Task: estimate the SevenNet-l3i5 (machine-learned potential) result for Hg2Pt3 (P-3m1).
Answer: C44 17.59 GPa, Poisson's ratio from the Hill-averaged bulk and shear moduli 0.424, polycrystalline P-wave velocity 3.137 km s⁻¹, transverse acoustic velocity v_T in polycrystalline form 1.140 km s⁻¹ and Debye temperature derived from elastic moduli 147.5 K

Task: estimate the GGA-PBEsol result for Tl2SiCl6 (Fm-3m).
Answer: C44 12.62 GPa, Poisson's ratio from the Hill-averaged bulk and shear moduli 0.282, polycrystalline P-wave velocity 2.572 km s⁻¹, transverse acoustic velocity v_T in polycrystalline form 1.416 km s⁻¹ and Debye temperature derived from elastic moduli 162.0 K

Q: What does PET-MAD-S 1.6 (machine-learned potential) give for MgZn3S3Te (P3m1)?
A: The C44 is 22.72 GPa, the Poisson's ratio from the Hill-averaged bulk and shear moduli is 0.310, the polycrystalline P-wave velocity is 4.870 km s⁻¹, the transverse acoustic velocity v_T in polycrystalline form is 2.553 km s⁻¹ and the Debye temperature derived from elastic moduli is 301.1 K.

Task: estimate the PET-OMat-S (machine-learned potential) result for InSc2Al (P4/mmm).
Answer: C44 64.60 GPa, Poisson's ratio from the Hill-averaged bulk and shear moduli 0.299, polycrystalline P-wave velocity 4.891 km s⁻¹, transverse acoustic velocity v_T in polycrystalline form 2.620 km s⁻¹ and Debye temperature derived from elastic moduli 315.5 K

Task: estimate the HSE result for SnZnLi (F-43m).
Answer: C44 10.99 GPa, Poisson's ratio from the Hill-averaged bulk and shear moduli 0.388, polycrystalline P-wave velocity 3.103 km s⁻¹, transverse acoustic velocity v_T in polycrystalline form 1.325 km s⁻¹ and Debye temperature derived from elastic moduli 165.5 K

Q: What does PET-OMAD-S (machine-learned potential) give for CaMg3C4N8 (R-3m)?
A: The C44 is 6.52 GPa, the Γ-point frequency of the computational cell's topmost phonon branch is 2102 cm^-1, the formation energy referenced to the R-3m phases of MgCN2 and CaCN2 is 16.70 meV/atom and the Poisson's ratio from the Hill-averaged bulk and shear moduli is 0.373.

Task: estimate the PET-OMat-S (machine-learned potential) result for Zr3Ta2HfN6 (P-6m2).
Answer: C44 120.4 GPa, Poisson's ratio from the Hill-averaged bulk and shear moduli 0.267, polycrystalline P-wave velocity 6.622 km s⁻¹, transverse acoustic velocity v_T in polycrystalline form 3.732 km s⁻¹ and Debye temperature derived from elastic moduli 547.5 K

Task: estimate the MACE-MPA-0 (machine-learned potential) result for Ni4Mn4Fe (I4/mmm) (remark: not the ground state).
Answer: C44 130.5 GPa, Γ-point frequency of the computational cell's topmost phonon branch 215.2 cm^-1, Poisson's ratio from the Hill-averaged bulk and shear moduli 0.161, polycrystalline P-wave velocity 5.121 km s⁻¹, transverse acoustic velocity v_T in polycrystalline form 3.255 km s⁻¹ and Debye temperature derived from elastic moduli 471.4 K

Task: estimate the PET-OMAD-S (machine-learned potential) result for ReAlGe (P4/nmm).
Answer: C44 148.2 GPa, Poisson's ratio from the Hill-averaged bulk and shear moduli 0.212, polycrystalline P-wave velocity 5.775 km s⁻¹, transverse acoustic velocity v_T in polycrystalline form 3.490 km s⁻¹ and Debye temperature derived from elastic moduli 473.7 K

Task: estimate the SevenNet-0 (machine-learned potential) result for Ti2V2W3 (R-3m).
Answer: C44 39.45 GPa, Poisson's ratio from the Hill-averaged bulk and shear moduli 0.413, polycrystalline P-wave velocity 4.766 km s⁻¹, transverse acoustic velocity v_T in polycrystalline form 1.833 km s⁻¹ and Debye temperature derived from elastic moduli 248.6 K

Task: estimate the GGA-PBEsol result for CaAl2P2 (R-3m).
Answer: C44 42.10 GPa, Poisson's ratio from the Hill-averaged bulk and shear moduli 0.234, polycrystalline P-wave velocity 7.325 km s⁻¹, transverse acoustic velocity v_T in polycrystalline form 4.315 km s⁻¹ and Debye temperature derived from elastic moduli 515.8 K

Q: What does PET-OMat-S (machine-learned potential) give for PdPtNb2 (P4/mmm)?
A: The C44 is 124.6 GPa and the Poisson's ratio from the Hill-averaged bulk and shear moduli is 0.293.

Task: estimate the PET-OMat-S (machine-learned potential) result for In2Ti6P (P-62m).
Answer: C44 63.45 GPa, Poisson's ratio from the Hill-averaged bulk and shear moduli 0.320, polycrystalline P-wave velocity 5.407 km s⁻¹, transverse acoustic velocity v_T in polycrystalline form 2.780 km s⁻¹ and Debye temperature derived from elastic moduli 355.0 K

Task: estimate the PET-OMat-S (machine-learned potential) result for IrRuSrSi2 (I-4m2).
Answer: C44 72.08 GPa, Poisson's ratio from the Hill-averaged bulk and shear moduli 0.189, polycrystalline P-wave velocity 4.899 km s⁻¹, transverse acoustic velocity v_T in polycrystalline form 3.033 km s⁻¹ and Debye temperature derived from elastic moduli 378.3 K

Task: estimate the EAM (force field) result for NiCuCo2Zr8 (P422).
Answer: C44 51.26 GPa, Poisson's ratio from the Hill-averaged bulk and shear moduli 0.371, polycrystalline P-wave velocity 4.796 km s⁻¹, transverse acoustic velocity v_T in polycrystalline form 2.169 km s⁻¹ and Debye temperature derived from elastic moduli 277.5 K

Q: What does MACE-MPA-0 (machine-learned potential) give for Hf2CSe (R3m)?
A: The C44 is 97.65 GPa, the Poisson's ratio from the Hill-averaged bulk and shear moduli is 0.256, the polycrystalline P-wave velocity is 5.077 km s⁻¹, the transverse acoustic velocity v_T in polycrystalline form is 2.907 km s⁻¹ and the Debye temperature derived from elastic moduli is 382.2 K.

Q: What does GGA-PBEsol give for PtIrW2 (P4/mmm)?
A: The C44 is 233.7 GPa, the Drude ħω_p (rms average over x, y and z) is 6.277 eV, the ab-plane unscreened plasma frequency is 6.908 eV, the orientationally averaged ρλ figure of merit is 9.815 10⁻¹⁶ Ω m², the ρ_0λ within the basal plane is 8.274 10⁻¹⁶ Ω m² and the ρ × λ parallel to the c axis is 15.64 10⁻¹⁶ Ω m².

Task: estimate the PET-OMat-S (machine-learned potential) result for ZrGe3Si2N8 (R-3m).
Answer: C44 138.2 GPa, Poisson's ratio from the Hill-averaged bulk and shear moduli 0.217, polycrystalline P-wave velocity 8.719 km s⁻¹, transverse acoustic velocity v_T in polycrystalline form 5.243 km s⁻¹ and Debye temperature derived from elastic moduli 793.4 K

Q: What does GGA-PBEsol give for Al2NP (P3m1)?
A: The C44 is 43.78 GPa, the Poisson's ratio from the Hill-averaged bulk and shear moduli is 0.301, the empirically predicted hardness H_V is 8.094 GPa, the polycrystalline P-wave velocity is 8.284 km s⁻¹, the transverse acoustic velocity v_T in polycrystalline form is 4.419 km s⁻¹ and the Debye temperature derived from elastic moduli is 596.4 K.

Task: estimate the PET-OMAD-S (machine-learned potential) result for Cu4Lu4O4SSe3 (P4mm) (remark: doubtful: it relaxed to a cell whose proportions differ from the given one's by over 8%).
Answer: C44 12.99 GPa, Poisson's ratio from the Hill-averaged bulk and shear moduli 0.355, polycrystalline P-wave velocity 3.681 km s⁻¹, transverse acoustic velocity v_T in polycrystalline form 1.743 km s⁻¹ and Debye temperature derived from elastic moduli 236.3 K

Task: estimate the MACE-MPA-0 (machine-learned potential) result for AlMo4C2As (P-6m2).
Answer: C44 99.01 GPa, Poisson's ratio from the Hill-averaged bulk and shear moduli 0.293, polycrystalline P-wave velocity 6.188 km s⁻¹, transverse acoustic velocity v_T in polycrystalline form 3.350 km s⁻¹ and Debye temperature derived from elastic moduli 472.2 K

Task: estimate the PET-OMat-S (machine-learned potential) result for AlMnH6 (R-3).
Answer: C44 37.20 GPa, Poisson's ratio from the Hill-averaged bulk and shear moduli 0.002, polycrystalline P-wave velocity 5.125 km s⁻¹, transverse acoustic velocity v_T in polycrystalline form 3.621 km s⁻¹ and Debye temperature derived from elastic moduli 584.1 K

Q: What does PET-OMAD-S (machine-learned potential) give for Al3IrPtRh (P4mm)?
A: The C44 is 102.8 GPa, the Poisson's ratio from the Hill-averaged bulk and shear moduli is 0.334, the polycrystalline P-wave velocity is 5.076 km s⁻¹, the transverse acoustic velocity v_T in polycrystalline form is 2.537 km s⁻¹ and the Debye temperature derived from elastic moduli is 354.8 K.

Q: What does GGA-PBEsol give for GaInCu2S4 (I-42m)?
A: The C44 is 42.98 GPa, the Poisson's ratio from the Hill-averaged bulk and shear moduli is 0.330, the polycrystalline P-wave velocity is 5.147 km s⁻¹, the transverse acoustic velocity v_T in polycrystalline form is 2.591 km s⁻¹ and the Debye temperature derived from elastic moduli is 321.6 K.